Task: estimate the rVV10 result for H2Br3 (space group Fdd2, #43).
Answer: DOS near EF (about ±0.2 eV) 0.551 states/eV per atom

Q: What does vdW-DF3-opt2 give for WAl3 (space group Pm-3m, #221)?
A: The DOS near EF (about ±0.2 eV) is 0.777 states/eV per atom and the mean Fermi velocity ⟨vF⟩ is 4.086 10⁵ m/s.

Q: What does DFT-r2SCAN give for Sn3NbS2Se3 (space group P3m1, #156)?
A: The DOS near EF (about ±0.2 eV) is 0.317 states/eV per atom.

Q: What does rMS-RPBEl give for Sc2N (space group P-3m1, #164)?
A: The DOS near EF (about ±0.2 eV) is 0.896 states/eV per atom and the mean Fermi velocity ⟨vF⟩ is 2.454 10⁵ m/s.

Q: What does MS2 give for LaZr2Ir2 (space group I4/mmm) (at 1 GPa)?
A: The DOS near EF (about ±0.2 eV) is 0.739 states/eV per atom.

Q: What does DFT-r2SCAN give for CaCrMnP2 (space group I-4m2, #119) (-3% biaxial strain parallel to (100))?
A: The DOS near EF (about ±0.2 eV) is 0.533 states/eV per atom, the spin polarization P close to the Fermi level is -28.12 % and the maximum local spin moment is 2.537 Bohr magnetons.

Q: What does rMS-RPBEl give for Ti2Ag4Ni2B (space group I4/mmm, #139) (constrained to the Ti2Rh4Ni2B lattice)?
A: The DOS near EF (about ±0.2 eV) is 0.819 states/eV per atom, the spin polarization P close to the Fermi level is 40.33 % and the maximum local spin moment is 1.113 Bohr magnetons.

Q: What does rev-vdW-DF2 give for SrZnSi (space group P63/mmc, #194)?
A: The DOS near EF (about ±0.2 eV) is 0.237 states/eV per atom.